Compound; Symmetry; Theory; Result
copper indium disulfide; Pna2_1; r2SCAN; "11 component of the elastic stiffness tensor in Voigt notation 111 GPa; 12 component of the elastic stiffness tensor in Voigt notation 58.7 GPa; 13 component of the elastic stiffness tensor in Voigt notation 45.5 GPa; 22 component of the elastic stiffness tensor in Voigt notation 108 GPa; 23 component of the elastic stiffness tensor in Voigt notation 47.3 GPa; 33 component of the elastic stiffness tensor in Voigt notation 135 GPa"
Tl2PbPuBr8; P2/m; r2SCAN+rVV10; "effective mass of holes in a direction inclined at 14° to [101] 0.48 m_0; mh* (∥ b) 0.75 m_0; effective mass of holes in a direction inclined at 24° to [10−1] 2.3 m_0"